DFT results

- α-cristobalite SiO2(101) with 4.9 single silanols per nm², C atom (in C3H9O4Si; bonded to 3 H and O; one of 2 alike) of the adsorbed product of the step O-SiMe2(OMe)* + O3 → O-SiMe(OMe)(OOOMe)* (earlier: SiMe2(OMe)2 binds at O-H and loses OMe as MeOH), coverage 0.61 per nm²: r²SCAN ΔSCF on r²SCAN+rVV10 geometries (remark: its lab check passed, but had no case like this; the product may have lower forms) C 1s binding energy (referenced to the vacuum level of the adsorbate-free surface, calibrated to one measured line) 292.20 eV